First-principles data

Nb2Pt in C2/m / r²SCAN / density of states N(E) averaged over approximately E_F ± 0.4 eV 0.737 states/eV per atom
CoIn4 in R-3m / r²SCAN / density of states N(E) averaged over approximately E_F ± 0.4 eV 0.438 states/eV per atom
Ni3P in P1, substitutional O on the P site (O_P), 1-in-8 replacement / r2SCAN+rVV10 / density of states N(E) averaged over approximately E_F ± 0.4 eV 0.697 states/eV per atom
CePdP in P63/mmc / HSE / density of states N(E) averaged over approximately E_F ± 0.4 eV 0.205 states/eV per atom / electron spin polarization in an energy window around E_F 27.04 % / highest spin magnetic moment among all atomic sites 0.991 μ_B
ThBrCl in P21/m / rMS-RPBEl / density of states N(E) averaged over approximately E_F ± 0.4 eV 0.449 states/eV per atom
Co2NiGa3 in P4/mmm, substitutional Ir on the Co site (Ir_Co), 1-in-8 replacement / r²SCAN / density of states N(E) averaged over approximately E_F ± 0.4 eV 0.468 states/eV per atom
Pd2Te3 in R-3m, neutral Pd vacancy, 35-atom cell / HSE / density of states N(E) averaged over approximately E_F ± 0.4 eV 0.458 states/eV per atom
BaAg2InSe4 in I-42m, neutral In vacancy (V_In), periodic cell with 32 atoms / HSE / density of states N(E) averaged over approximately E_F ± 0.4 eV 0.300 states/eV per atom
B2 RuAl in Pm-3m, substitutional Pd on the Ru site (Pd_Ru), 1-in-16 replacement / LDA / density of states N(E) averaged over approximately E_F ± 0.4 eV 0.725 states/eV per atom
r-TiAl2, substitutional Mn on the Al site (Mn_Al) (next to 6 Al and 6 Ti), 12.5% Mn doping / r²SCAN / density of states N(E) averaged over approximately E_F ± 0.4 eV 0.535 states/eV per atom / electron spin polarization in an energy window around E_F -9.20 % / net magnetic moment of the simulation cell (spin only) 2.297 μ_B / highest spin magnetic moment among all atomic sites 3.156 μ_B
six-layer hexagonal BaRuO3 / TASK / density of states N(E) averaged over approximately E_F ± 0.4 eV 0.616 states/eV per atom
Pt2S3 in R-3m, Cu substituting for Pt (3-fold site), 1 in 12 / HSE / density of states N(E) averaged over approximately E_F ± 0.4 eV 0.182 states/eV per atom
Mn6Co6WGe5 in P-62m, long dopant–dopant distance / AM05 / density of states N(E) averaged over approximately E_F ± 0.4 eV 0.905 states/eV per atom / electron spin polarization in an energy window around E_F -17.58 % / highest spin magnetic moment among all atomic sites 2.212 μ_B
Rh in Fm-3m, substitutional Pb dopant (Pb_Rh), 1-in-27 replacement / HSE / density of states N(E) averaged over approximately E_F ± 0.4 eV 0.973 states/eV per atom
HfIrCu4 in F-43m / r²SCAN / density of states N(E) averaged over approximately E_F ± 0.4 eV 0.591 states/eV per atom
TaW2S4Se2 in Cm / GGA-PBEsol / density of states N(E) averaged over approximately E_F ± 0.4 eV 0.310 states/eV per atom